1. Ba2SrHfTi2O9 [Cmmm]: PBE+U (remark: doubtful: it includes the strain energy of another functional's geometry) E_mix (ref. Ba2SrTi3O9 and Ba2SrHf3O9, both Cmmm) 4.193 meV per atom